Computed values

the saddle point for the gas-phase Co(CH$_{2}$CHCH$_{2}$)(CO)$_{3}$ + BCl$_{3}$ → CoCl(CO)$_{3}$ + BCl$_{2}$CH$_{2}$CHCH$_{2}$ ligand-exchange reaction (2-step reaction in the singlet state, step 1) was studied in ωB97X-D3(BJ), where its B-C distance (bond that the reaction forms) equals 1.63 Å and its B-C Mayer bond order (bond that the reaction forms) equals 0.97.